When a neutral Ta vacancy (site 1 of 3) in Ta3WMo3 (R3m) (28-atom cell) is calculated with PBEsol, the density of electronic states g(E) within roughly 0.4 eV on either side of the Fermi level is 0.667 states/eV per atom.